Ba2ZnIn3Sn4 [P-4m2] was studied in DFT-r2SCAN, where its EFG tensor eigenvalue V_zz for Zn equals -0.15 ×10²¹ V/m², its (V_xx − V_yy)/V_zz at the Zn site equals 0.00, its Zn NQCC (absolute value) equals 0.448 MHz and its highest nuclear quadrupole resonance frequency of zinc equals 0.134 MHz.
Within r²SCAN+U, rhombohedral lanthanum ferrite is found to have an EFG tensor eigenvalue V_zz for La of 10.7 ×10²¹ V/m², a (V_xx − V_yy)/V_zz at the La site of 0.00, a La NQCC (absolute value) of 53.4 MHz, a highest nuclear quadrupole resonance frequency of lanthanum of 11.5 MHz, an EFG tensor eigenvalue V_zz for Fe of 1.09 ×10²¹ V/m² and a (V_xx − V_yy)/V_zz at the Fe site of 0.00.
YRh5SnP2 [P4/mmm, No. 123] was studied in DFT-r2SCAN, where its EFG tensor eigenvalue V_zz for Y equals -8.65 ×10²¹ V/m², its (V_xx − V_yy)/V_zz at the Y site equals 0.00, its EFG tensor eigenvalue V_zz for Sn equals 0.52 ×10²¹ V/m², its (V_xx − V_yy)/V_zz at the Sn site equals 0.00, its EFG tensor eigenvalue V_zz for P equals 5.01 ×10²¹ V/m² and its (V_xx − V_yy)/V_zz at the P site equals 0.00.
Within r²SCAN+U, EuCrF5 [P2_1/c, No. 14] is found to have an EFG tensor eigenvalue V_zz for Cr of 0.25 ×10²¹ V/m², a (V_xx − V_yy)/V_zz at the Cr site of 0.48, a Cr NQCC (absolute value) of 0.890 MHz and a highest nuclear quadrupole resonance frequency of chromium of 0.462 MHz.
La3BiS6 [R-3, No. 148] was studied in r²SCAN+rVV10, where its EFG tensor eigenvalue V_zz for La equals -8.21 ×10²¹ V/m², its (V_xx − V_yy)/V_zz at the La site equals 0.40, its La NQCC (absolute value) equals 40.9 MHz and its highest nuclear quadrupole resonance frequency of lanthanum equals 8.62 MHz.
Within DFT-r2SCAN, Ba3PbF8 [I4/mmm, No. 139] is found to have an EFG tensor eigenvalue V_zz for Pb of -0.036 ×10²¹ V/m², a (V_xx − V_yy)/V_zz at the Pb site of 0.00, an EFG tensor eigenvalue V_zz for F of 1.86 ×10²¹ V/m² and a (V_xx − V_yy)/V_zz at the F site of 0.08.
YCo2Ge2 [I4/mmm, No. 139] was studied in DFT-r2SCAN, where its EFG tensor eigenvalue V_zz for Ge equals 8.07 ×10²¹ V/m², its (V_xx − V_yy)/V_zz at the Ge site equals 0.07, its Ge NQCC (absolute value) equals 38.3 MHz and its highest nuclear quadrupole resonance frequency of germanium equals 6.37 MHz.
Within DFT-r2SCAN, SrIrSbO6 [P-31c, No. 163] is found to have an EFG tensor eigenvalue V_zz for Sr of -3.33 ×10²¹ V/m², a (V_xx − V_yy)/V_zz at the Sr site of 0.00, a Sr NQCC (absolute value) of 24.5 MHz, a highest nuclear quadrupole resonance frequency of strontium of 4.09 MHz, an EFG tensor eigenvalue V_zz for Sb of 6.51 ×10²¹ V/m² and a (V_xx − V_yy)/V_zz at the Sb site of 0.00.
Within r²SCAN+U, K2NaMnO4 [Fddd, No. 70] is found to have an EFG tensor eigenvalue V_zz for Na of 0.82 ×10²¹ V/m², a (V_xx − V_yy)/V_zz at the Na site of 0.57, a Na NQCC (absolute value) of 2.06 MHz, a highest nuclear quadrupole resonance frequency of sodium of 1.09 MHz, an EFG tensor eigenvalue V_zz for Mn of 0.80 ×10²¹ V/m² and a (V_xx − V_yy)/V_zz at the Mn site of 0.67.
Within DFT-r2SCAN, Hf2AuZn6 [P-3m1, No. 164] is found to have an EFG tensor eigenvalue V_zz for Hf of 15.7 ×10²¹ V/m², a (V_xx − V_yy)/V_zz at the Hf site of 0.00, a Hf NQCC (absolute value) of 1278 MHz, a highest nuclear quadrupole resonance frequency of hafnium of 274 MHz, an EFG tensor eigenvalue V_zz for Zn of 2.32 ×10²¹ V/m² and a (V_xx − V_yy)/V_zz at the Zn site of 0.74.
Within DFT-r2SCAN, CsPd(SO4)2 [P-1, No. 2] is found to have an EFG tensor eigenvalue V_zz for Cs of -3.67 ×10²¹ V/m², a (V_xx − V_yy)/V_zz at the Cs site of 0.93, a Cs NQCC (absolute value) of 0.304 MHz, a highest nuclear quadrupole resonance frequency of cesium of 0.059 MHz, an EFG tensor eigenvalue V_zz for S of -4.36 ×10²¹ V/m² and a (V_xx − V_yy)/V_zz at the S site of 0.91.
Within DFT-r2SCAN, Ba2Pd5Ge3 [Ibam] is found to have an EFG tensor eigenvalue V_zz for Ba of -4.08 ×10²¹ V/m², a (V_xx − V_yy)/V_zz at the Ba site of 0.93, a Ba NQCC (absolute value) of 23.3 MHz and a highest nuclear quadrupole resonance frequency of barium of 13.2 MHz.
Within DFT-r2SCAN, Th2N3H [P3m1, No. 156] is found to have an EFG tensor eigenvalue V_zz for H of 3.78 ×10²¹ V/m², a (V_xx − V_yy)/V_zz at the H site of 0.00, a H NQCC (absolute value) of 0.261 MHz and a highest nuclear quadrupole resonance frequency of hydrogen of 0.196 MHz.
Within r²SCAN+rVV10, Cs6InP3 [P2_1/m, No. 11] is found to have an EFG tensor eigenvalue V_zz for In of 25.9 ×10²¹ V/m², a (V_xx − V_yy)/V_zz at the In site of 0.10, an In NQCC (absolute value) of 483 MHz and a highest nuclear quadrupole resonance frequency of indium of 80.4 MHz.
Within DFT-r2SCAN, MgZn2-type ScOs2 is found to have an EFG tensor eigenvalue V_zz for Sc of -0.12 ×10²¹ V/m², a (V_xx − V_yy)/V_zz at the Sc site of 0.00, a Sc NQCC (absolute value) of 0.660 MHz and a highest nuclear quadrupole resonance frequency of scandium of 0.141 MHz.
YIrP [I4_1md, No. 109] was studied in DFT-r2SCAN, where its EFG tensor eigenvalue V_zz for Y equals -2.54 ×10²¹ V/m², its (V_xx − V_yy)/V_zz at the Y site equals 0.27, its EFG tensor eigenvalue V_zz for P equals 0.53 ×10²¹ V/m² and its (V_xx − V_yy)/V_zz at the P site equals 0.95.
RbScO2 [R-3m, No. 166] was studied in DFT-r2SCAN, where its EFG tensor eigenvalue V_zz for Rb equals -16.9 ×10²¹ V/m², its (V_xx − V_yy)/V_zz at the Rb site equals 0.00, its Rb NQCC (absolute value) equals 54.7 MHz, its highest nuclear quadrupole resonance frequency of rubidium equals 27.4 MHz, its EFG tensor eigenvalue V_zz for Sc equals 3.43 ×10²¹ V/m² and its (V_xx − V_yy)/V_zz at the Sc site equals 0.00.
Within DFT-r2SCAN, SmCo2In [Pmma, No. 51] is found to have an EFG tensor eigenvalue V_zz for In of 4.37 ×10²¹ V/m², a (V_xx − V_yy)/V_zz at the In site of 0.19, an In NQCC (absolute value) of 81.6 MHz and a highest nuclear quadrupole resonance frequency of indium of 13.6 MHz.
Rb3Sr2US6 [C2/m, No. 12] was studied in r²SCAN+rVV10, where its EFG tensor eigenvalue V_zz for Sr equals 3.36 ×10²¹ V/m², its (V_xx − V_yy)/V_zz at the Sr site equals 0.10, its Sr NQCC (absolute value) equals 24.8 MHz and its highest nuclear quadrupole resonance frequency of strontium equals 4.13 MHz.
Within DFT-r2SCAN, Nb3Mn8In [Cm, No. 8] is found to have an EFG tensor eigenvalue V_zz for In of 4.12 ×10²¹ V/m², a (V_xx − V_yy)/V_zz at the In site of 0.93, an In NQCC (absolute value) of 77.0 MHz and a highest nuclear quadrupole resonance frequency of indium of 11.9 MHz.
AgCrSnS3 [Cmcm] was studied in DFT-r2SCAN, where its EFG tensor eigenvalue V_zz for Ag equals -15.0 ×10²¹ V/m², its (V_xx − V_yy)/V_zz at the Ag site equals 0.29, its EFG tensor eigenvalue V_zz for Cr equals 4.93 ×10²¹ V/m², its (V_xx − V_yy)/V_zz at the Cr site equals 0.24, its Cr NQCC (absolute value) equals 17.9 MHz and its highest nuclear quadrupole resonance frequency of chromium equals 9.02 MHz.
Within r²SCAN+rVV10, RbAgMgSe2 [Cmme, No. 67] is found to have an EFG tensor eigenvalue V_zz for Rb of -0.124 ×10²¹ V/m², a (V_xx − V_yy)/V_zz at the Rb site of 0.37, a Rb NQCC (absolute value) of 0.400 MHz, a highest nuclear quadrupole resonance frequency of rubidium of 0.204 MHz, an EFG tensor eigenvalue V_zz for Ag of -21.0 ×10²¹ V/m² and a (V_xx − V_yy)/V_zz at the Ag site of 0.36.
Within DFT-r2SCAN, CaIrZnAl [C2/m, No. 12] is found to have an EFG tensor eigenvalue V_zz for Ca of -3.96 ×10²¹ V/m², a (V_xx − V_yy)/V_zz at the Ca site of 0.89, a Ca NQCC (absolute value) of 3.91 MHz, a highest nuclear quadrupole resonance frequency of calcium of 0.767 MHz, an EFG tensor eigenvalue V_zz for Zn of 5.67 ×10²¹ V/m² and a (V_xx − V_yy)/V_zz at the Zn site of 0.60.
Within r²SCAN+rVV10, CrTi2Te6 [P-3m1, No. 164] is found to have an EFG tensor eigenvalue V_zz for Cr of -0.58 ×10²¹ V/m², a (V_xx − V_yy)/V_zz at the Cr site of 0.00, a Cr NQCC (absolute value) of 2.11 MHz, a highest nuclear quadrupole resonance frequency of chromium of 1.05 MHz, an EFG tensor eigenvalue V_zz for Ti of -2.52 ×10²¹ V/m² and a (V_xx − V_yy)/V_zz at the Ti site of 0.00.
VWNi6 [Pmm2, No. 25] was studied in DFT-r2SCAN, where its EFG tensor eigenvalue V_zz for V equals 1.61 ×10²¹ V/m², its (V_xx − V_yy)/V_zz at the V site equals 0.65, its V NQCC (absolute value) equals 2.03 MHz, its highest nuclear quadrupole resonance frequency of vanadium equals 0.415 MHz, its EFG tensor eigenvalue V_zz for W equals 7.63 ×10²¹ V/m² and its (V_xx − V_yy)/V_zz at the W site equals 0.42.
Within r²SCAN+U, CoPO4 (cobalt(III) phosphate) [Cmcm, No. 63] is found to have an EFG tensor eigenvalue V_zz for Co of 11.2 ×10²¹ V/m², a (V_xx − V_yy)/V_zz at the Co site of 0.19, a Co NQCC (absolute value) of 113 MHz, a highest nuclear quadrupole resonance frequency of cobalt of 24.2 MHz, an EFG tensor eigenvalue V_zz for P of 0.40 ×10²¹ V/m² and a (V_xx − V_yy)/V_zz at the P site of 0.36.
Within DFT-r2SCAN, Na4NiMn3S8 [R-3m, No. 166] is found to have an EFG tensor eigenvalue V_zz for Ni of 0.46 ×10²¹ V/m², a (V_xx − V_yy)/V_zz at the Ni site of 0.00, a Ni NQCC (absolute value) of 1.80 MHz, a highest nuclear quadrupole resonance frequency of nickel of 0.902 MHz, an EFG tensor eigenvalue V_zz for Mn of -0.98 ×10²¹ V/m² and a (V_xx − V_yy)/V_zz at the Mn site of 0.99.
Within DFT-r2SCAN, ScNb2Mn9 [C2/m, No. 12] is found to have an EFG tensor eigenvalue V_zz for Sc of -0.98 ×10²¹ V/m², a (V_xx − V_yy)/V_zz at the Sc site of 0.48, a Sc NQCC (absolute value) of 5.23 MHz, a highest nuclear quadrupole resonance frequency of scandium of 1.09 MHz, an EFG tensor eigenvalue V_zz for Nb of -1.94 ×10²¹ V/m² and a (V_xx − V_yy)/V_zz at the Nb site of 0.91.
Fe2RuPt9 [P4/mmm, No. 123] was studied in DFT-r2SCAN, where its EFG tensor eigenvalue V_zz for Fe equals -1.27 ×10²¹ V/m², its (V_xx − V_yy)/V_zz at the Fe site equals 0.00, its EFG tensor eigenvalue V_zz for Ru equals -2.41 ×10²¹ V/m², its (V_xx − V_yy)/V_zz at the Ru site equals 0.00, its Ru NQCC (absolute value) equals 26.8 MHz and its highest nuclear quadrupole resonance frequency of ruthenium equals 8.04 MHz.
FeIBr5 [C2/c, No. 15] was studied in r²SCAN+U+rVV10, where its EFG tensor eigenvalue V_zz for Fe equals 7.11 ×10²¹ V/m², its (V_xx − V_yy)/V_zz at the Fe site equals 0.52, its EFG tensor eigenvalue V_zz for I equals -122 ×10²¹ V/m², its (V_xx − V_yy)/V_zz at the I site equals 0.88, its I NQCC (absolute value) equals 2037 MHz and its highest nuclear quadrupole resonance frequency of iodine equals 550 MHz.
Within DFT-r2SCAN, Li2Ba3Si2 [Pbcm, No. 57] is found to have an EFG tensor eigenvalue V_zz for Li of 0.33 ×10²¹ V/m², a (V_xx − V_yy)/V_zz at the Li site of 0.04, a Li NQCC (absolute value) of 0.318 MHz and a highest nuclear quadrupole resonance frequency of lithium of 0.159 MHz.
AlSiAsSe [P3m1, No. 156] was studied in r²SCAN+rVV10, where its EFG tensor eigenvalue V_zz for Al equals -3.19 ×10²¹ V/m², its (V_xx − V_yy)/V_zz at the Al site equals 0.00, its Al NQCC (absolute value) equals 11.3 MHz, its highest nuclear quadrupole resonance frequency of aluminum equals 3.39 MHz, its EFG tensor eigenvalue V_zz for Si equals -3.41 ×10²¹ V/m² and its (V_xx − V_yy)/V_zz at the Si site equals 0.00.